Computed values

| crystal | case | functional | remark | result |
|---|---|---|---|---|
| amorphous InGaO_x (In/Ga = 1/1) | O atom (bonded to 2 In and 2 Ga; 3.72 Å from the defect) at interstitial H (charge +1; as a hydroxyl; nearest metals Ga at 2.4 Å, In at 2.6 Å, Ga at 2.9 Å, In at 3.0 Å and In at 3.2 Å) | HSE06 on r2SCAN geometries | such values missed their lab check; a learned potential made the glass; the sign means little, as η is near 1 | ¹⁷O quadrupolar coupling constant C_Q 2.67 MHz |
| reduced-density amorphous InGaZnO4 (ρ = 5.24 g cm⁻³) | O atom (bonded to 1 In and 2 Ga; 3.95 Å from the defect) at interstitial H (charge -1; as H on metal; nearest metals In at 1.8 Å, Zn at 2.7 Å, Zn at 2.7 Å, Ga at 2.9 Å and Ga at 3.3 Å) | r2SCAN | such values missed their lab check; a learned potential made the glass; usually not the lowest form at this charge | ¹⁷O quadrupolar coupling constant C_Q 5.41 MHz; quadrupolar asymmetry parameter η_Q 0.12 |
| amorphous In-Ga oxide (In:Ga = 3:1) | O atom (bonded to 4 In at 2.07 to 2.21 Å), defect-free, quenched sample 1 | HSE06 on r2SCAN geometries | such values missed their lab check; a learned potential made the glass | ¹⁷O quadrupolar coupling constant C_Q 2.08 MHz |
| a-InGaZnO (In:Ga:Zn = 2:1:1) | O atom (bonded to 3 In and 1 Ga; 2.95 Å from the defect) at interstitial H (charge +1; as a hydroxyl; nearest metals In at 2.6 Å, Ga at 2.6 Å, In at 2.7 Å, Ga at 2.8 Å and In at 2.8 Å) | HSE06 on r2SCAN geometries | such values missed their lab check; a learned potential made the glass | ¹⁷O quadrupolar coupling constant C_Q -2.93 MHz |
| a-InGaZnO (In:Ga:Zn = 4:1:1) | O atom (bonded to 3 In and 1 Zn; 2.58 Å from the defect) at an O vacancy holding one H (charge -1; as H on metal; the missing O was bonded to 3 In and 1 Zn; nearest metals Zn at 1.6 Å, In at 2.1 Å, In at 2.2 Å, In at 3.6 Å and In at 3.7 Å) | LAK on r2SCAN geometries | such values missed their lab check; a learned potential made the glass; it may ionize in a larger cell; metals trap two of the electrons, and in HSE06 such forms are almost never as stable as charge +1; includes a lasting rearrangement of the glass | ¹⁷O quadrupolar coupling constant C_Q 2.88 MHz |
| amorphous InGaO_x (In/Ga = 2/1) | O atom (of a hydroxyl; neighbours Ga at 1.94 Å (which has 5 O), In at 2.33 Å (6 O), In at 2.62 Å (4 O); H at 1.012 Å; 1.01 Å from the defect) at interstitial H (charge -1; as a hydroxyl; nearest metals Ga at 2.4 Å, In at 2.5 Å, Ga at 2.6 Å, In at 2.6 Å and In at 2.7 Å) | LAK on r2SCAN geometries | such values missed their lab check; a learned potential made the glass; metals trap two of the electrons, and in HSE06 such forms are almost never as stable as charge +1 | ¹⁷O quadrupolar coupling constant C_Q 4.65 MHz; quadrupolar asymmetry parameter η_Q 0.46 |
| amorphous In-Ga-Zn oxide (In:Ga:Zn = 3:1:1) | O atom (bonded to 2 In and 1 Ga; to 2 In and 2 Ga without the defect; 3.73 Å from the defect) at interstitial H (charge -1; as a hydroxyl; nearest metals Ga at 2.4 Å, Zn at 2.7 Å, Ga at 2.8 Å, Zn at 2.8 Å and Zn at 3.0 Å) | r2SCAN | such values missed their lab check; a learned potential made the glass; it may ionize in a larger cell; metals trap two of the electrons, and in HSE06 such forms are almost never as stable as charge +1; includes a lasting rearrangement of the glass | ¹⁷O quadrupolar coupling constant C_Q 3.43 MHz; quadrupolar asymmetry parameter η_Q 0.43 |
| amorphous In-Ga-Zn oxide (In:Ga:Zn = 4:2:3) | O atom (bonded to 2 In and 1 Zn at 1.90 to 2.08 Å), defect-free, quenched sample 6 | HSE06 on r2SCAN geometries | such values missed their lab check; a learned potential made the glass | ¹⁷O quadrupolar coupling constant C_Q 6.21 MHz |
| amorphous In-Ga oxide (In:Ga = 1:2) | O atom (bonded to 3 Ga; 3.25 Å from the defect) at an O vacancy (charge 0; the missing O was bonded to 1 In and 2 Ga; nearest metals Ga at 1.6 Å, Ga at 1.7 Å, In at 2.2 Å, In at 3.3 Å and Ga at 3.5 Å) | HSE06 on r2SCAN geometries | such values missed their lab check; a learned potential made the glass | ¹⁷O quadrupolar coupling constant C_Q 6.50 MHz |
| a-InGaZnO (In:Ga:Zn = 2:2:1) | O atom (bonded to 2 In and 2 Ga at 1.82 to 2.59 Å), defect-free, quenched sample 8 | HSE06 on r2SCAN geometries | such values missed their lab check; a learned potential made the glass | ¹⁷O quadrupolar coupling constant C_Q 3.57 MHz |
| amorphous In-Ga-Zn oxide (In:Ga:Zn = 1:1:4) | O atom (bonded to 4 Zn at 1.93 to 2.03 Å), defect-free, quenched sample 2 | r2SCAN with semicore states | such values missed their lab check; a learned potential made the glass | ¹⁷O quadrupolar coupling constant C_Q 2.37 MHz |
| amorphous In-Ga-Zn oxide (In:Ga:Zn = 1:2:1) | O atom (bonded to 2 In and 1 Ga; to 3 In and 1 Ga without the defect; 2.20 Å from the defect) at an O vacancy (charge +2; the missing O was bonded to 3 In; nearest metals In at 2.3 Å, In at 2.5 Å, In at 2.7 Å, Ga at 3.3 Å and Ga at 3.9 Å) | HSE06 on r2SCAN geometries | such values missed their lab check; a learned potential made the glass | ¹⁷O quadrupolar coupling constant C_Q 5.87 MHz |
| a-InGaZnO (In:Ga:Zn = 1:3:6) | O atom (bonded to 1 In and 2 Ga; to 1 In, 2 Ga and 1 Zn without the defect; 3.49 Å from the defect) at an O vacancy (charge +2; the missing O was bonded to 1 Ga and 3 Zn; nearest metals Ga at 2.1 Å, Zn at 2.4 Å, Zn at 2.4 Å, Zn at 2.6 Å and Zn at 2.9 Å) | LAK on r2SCAN geometries | such values missed their lab check; a learned potential made the glass; includes a lasting rearrangement of the glass | ¹⁷O quadrupolar coupling constant C_Q 4.77 MHz |
| amorphous GaZnO_x (Ga/Zn = 5/1) | O atom (bonded to 4 Ga at 1.90 to 2.17 Å), defect-free, quenched sample 1 | HSE06 on r2SCAN geometries | such values missed their lab check; a learned potential made the glass | ¹⁷O quadrupolar coupling constant C_Q 2.76 MHz |
| amorphous In-Zn oxide (In:Zn = 1:1) | O atom (bonded to 1 In and 3 Zn; 3.68 Å from the defect) at interstitial H (charge +1; as a hydroxyl; nearest metals Zn at 2.2 Å, Zn at 2.3 Å, In at 2.4 Å, Zn at 2.8 Å and In at 2.9 Å) | LAK on r2SCAN geometries | such values missed their lab check; a learned potential made the glass | ¹⁷O quadrupolar coupling constant C_Q 3.29 MHz |
| amorphous In-Ga-Zn oxide (In:Ga:Zn = 1:1:2) | O atom (bonded to 2 Ga and 1 Zn; 2.87 Å from the defect) at an O vacancy holding one H (charge +1; as H on metal; the missing O was bonded to 2 Ga and 1 Zn; nearest metals Ga at 1.8 Å, Ga at 2.1 Å, Ga at 3.2 Å, Zn at 3.4 Å and Zn at 3.4 Å) | HSE06 on r2SCAN geometries | such values missed their lab check; a learned potential made the glass; includes a lasting rearrangement of the glass | ¹⁷O quadrupolar coupling constant C_Q -4.74 MHz |
| amorphous GaZnO_x (Ga/Zn = 1/5) | O atom (bonded to 3 Zn; 2.92 Å from the defect) at an O vacancy holding one H (charge -1; as H on metal; the missing O was bonded to 1 Ga and 2 Zn; nearest metals Zn at 1.8 Å, Zn at 2.1 Å, Zn at 2.7 Å, Zn at 2.7 Å and Ga at 2.9 Å) | r2SCAN | such values missed their lab check; a learned potential made the glass; metals trap two of the electrons, and in HSE06 such forms are almost never as stable as charge +1 | ¹⁷O quadrupolar coupling constant C_Q 3.07 MHz; quadrupolar asymmetry parameter η_Q 0.62 |
| a-InGaZnO (In:Ga:Zn = 2:3:1) | O atom (bonded to 3 Ga; 3.95 Å from the defect) at interstitial H (charge -1; as a hydroxyl; nearest metals Ga at 2.3 Å, Ga at 2.4 Å, Ga at 2.5 Å, In at 2.5 Å and In at 2.8 Å) | LAK on r2SCAN geometries | such values missed their lab check; a learned potential made the glass; it may ionize in a larger cell; metals trap two of the electrons, and in HSE06 such forms are almost never as stable as charge +1 | ¹⁷O quadrupolar coupling constant C_Q 4.59 MHz |
| amorphous InZnO_x (In/Zn = 5/1) | O atom (bonded to 4 In; 3.49 Å from the defect) at interstitial H (charge -1; as a hydroxyl; nearest metals In at 2.6 Å, In at 2.7 Å, In at 2.8 Å, In at 2.9 Å and In at 2.9 Å) | LAK on r2SCAN geometries | such values missed their lab check; a learned potential made the glass; it may ionize in a larger cell; metals trap two of the electrons, and in HSE06 such forms are almost never as stable as charge +1; includes a lasting rearrangement of the glass | ¹⁷O quadrupolar coupling constant C_Q 0.94 MHz |
| a-InGaZnO (In:Ga:Zn = 5:1:6) | O atom (bonded to 2 In and 1 Zn; to 2 In and 2 Zn without the defect; 1.87 Å from the defect) at interstitial H (charge -1; as a hydroxyl; nearest metals Zn at 2.3 Å, Zn at 2.4 Å, Zn at 2.8 Å, Zn at 2.8 Å and In at 2.8 Å) | LAK on r2SCAN geometries | such values missed their lab check; a learned potential made the glass; it may ionize in a larger cell; metals trap two of the electrons, and in HSE06 such forms are almost never as stable as charge +1; includes a lasting rearrangement of the glass; the sign means little, as η is near 1 | ¹⁷O quadrupolar coupling constant C_Q -3.73 MHz |
| a-InGaZnO (In:Ga:Zn = 3:1:2) | O atom (bonded to 2 In and 2 Zn; 3.99 Å from the defect) at an O vacancy (charge 0; the missing O was bonded to 2 In and 1 Ga; nearest metals In at 1.7 Å, In at 1.9 Å, Ga at 2.3 Å, In at 3.3 Å and In at 3.7 Å) | LAK on r2SCAN geometries | such values missed their lab check; a learned potential made the glass; it may ionize in a larger cell; the sign means little, as η is near 1 | ¹⁷O quadrupolar coupling constant C_Q 1.89 MHz |
| a-InGaZnO (In:Ga:Zn = 3:2:1) | O atom (bonded to 2 In and 1 Zn at 1.96 to 2.07 Å), defect-free, quenched sample 2 | r2SCAN | such values missed their lab check; a learned potential made the glass | ¹⁷O quadrupolar coupling constant C_Q 5.07 MHz; quadrupolar asymmetry parameter η_Q 0.63 |
| a-InGaZnO (In:Ga:Zn = 2:1:3) | O atom (bonded to 1 In and 3 Zn; 2.83 Å from the defect) at an O vacancy (charge 0; the missing O was bonded to 2 In and 1 Zn; nearest metals Zn at 1.7 Å, In at 1.9 Å, In at 2.1 Å, In at 3.3 Å and Zn at 3.5 Å) | HSE06 on r2SCAN geometries | such values missed their lab check; a learned potential made the glass; it may ionize in a larger cell | ¹⁷O quadrupolar coupling constant C_Q 1.93 MHz |
| a-InGaZnO (In:Ga:Zn = 1:3:2) | O atom (bonded to 2 Ga and 1 Zn; 3.00 Å from the defect) at interstitial H (charge -1; as H on metal; nearest metals In at 1.8 Å, Zn at 2.2 Å, Zn at 2.9 Å, Zn at 2.9 Å and Ga at 3.1 Å) | HSE06 on r2SCAN geometries | such values missed their lab check; a learned potential made the glass; usually not the lowest form at this charge; includes a lasting rearrangement of the glass | ¹⁷O quadrupolar coupling constant C_Q 6.12 MHz |
| amorphous InZnO_x (In/Zn = 2/1) | O atom (bonded to 4 In at 2.12 to 2.24 Å), defect-free, quenched sample 2 | HSE06 on r2SCAN geometries | such values missed their lab check; a learned potential made the glass | ¹⁷O quadrupolar coupling constant C_Q -1.80 MHz |
| a-InGaZnO (In:Ga:Zn = 5:1:3) | O atom (bonded to 1 In, 1 Ga and 2 Zn; 3.91 Å from the defect) at interstitial H (charge +1; as a hydroxyl; nearest metals Zn at 2.2 Å, Ga at 2.4 Å, In at 2.5 Å, In at 2.8 Å and In at 2.9 Å) | HSE06 on r2SCAN geometries | such values missed their lab check; a learned potential made the glass | ¹⁷O quadrupolar coupling constant C_Q 4.65 MHz |
| amorphous InGaO_x (In/Ga = 1/5) | O atom (bonded to 3 Ga; 2.62 Å from the defect) at an O vacancy holding two H (charge 0; as two H on metals; the missing O was bonded to 3 Ga; nearest metals Ga at 2.0 Å, Ga at 2.0 Å, Ga at 2.5 Å, Ga at 3.2 Å and Ga at 3.6 Å) | r2SCAN | such values missed their lab check; a learned potential made the glass; the sign means little, as η is near 1 | ¹⁷O quadrupolar coupling constant C_Q 3.80 MHz; quadrupolar asymmetry parameter η_Q 0.95 |
| In2O3 with an amorphous structure | O atom (bonded to 4 In; 2.85 Å from the defect) at interstitial H (charge -1; as a hydroxyl; nearest metals In at 2.6 Å, In at 2.7 Å, In at 2.8 Å, In at 2.9 Å and In at 3.0 Å) | r2SCAN | such values missed their lab check; a learned potential made the glass; metals trap two of the electrons, and in HSE06 such forms are almost never as stable as charge +1; includes a lasting rearrangement of the glass | ¹⁷O quadrupolar coupling constant C_Q 1.53 MHz; quadrupolar asymmetry parameter η_Q 0.36 |
| amorphous InZnO_x (In/Zn = 1/3) | O atom (bonded to 3 In and 1 Zn; 3.65 Å from the defect) at an O vacancy (charge 0; the missing O was bonded to 1 In and 3 Zn; nearest metals Zn at 1.8 Å, Zn at 1.8 Å, Zn at 1.8 Å, In at 2.2 Å and Zn at 3.1 Å) | HSE06 on r2SCAN geometries | such values missed their lab check; a learned potential made the glass; includes a lasting rearrangement of the glass | ¹⁷O quadrupolar coupling constant C_Q -1.97 MHz |